Computed values

a 6-atom Zn cluster on TiN(111), with a full layer of NH in the places of the next N, lowest form found, unreacted with the surface | RPBE (remark: the same calculation in r2SCAN+rVV10 missed its lab check; includes a change of depth between the clusters; an idealized termination) | energy required to break up into separate 3- and 3-atom clusters on the surface 0.43 eV